## isolated neutral H–Te atom pair, lowest electronic state found, classical scattering by the repulsive part of the potential, by centre-of-mass energy
scalar-relativistic PBE0 results
remark: not checked against measurements
momentum transfer cross-section σmt at a collision energy of 100 eV: 1.21 Å²
momentum transfer cross-section σmt at a collision energy of 300 eV: 0.560 Å²
momentum transfer cross-section σmt at a collision energy of 1000 eV: 0.207 Å²
momentum transfer cross-section σmt at a collision energy of 3000 eV: 0.0668 Å²

## clean (110) surface of W, reaction aniline → NHPh* + H* (dissociative adsorption), 1.13 nm² cell
transition-state theory on rev-vdW-DF2//r2SCAN+rVV10 results
remark: r2SCAN+rVV10 missed its lab check on barriers
log10[k(100 °C)/s⁻¹], starting from the adsorbed state: 3.5
log10[k(200 °C)/s⁻¹], starting from the adsorbed state: 5.6
log10[k(300 °C)/s⁻¹], starting from the adsorbed state: 7.0
log10[k(400 °C)/s⁻¹], starting from the adsorbed state: 7.9